PBEsol gives hexagonal LiO [P63/mmc] (+1.5% biaxial strain in the (0001) plane) (remark: doubtful) a harmonic average of the effective mass of holes over crystal directions of 2.615 mₑ.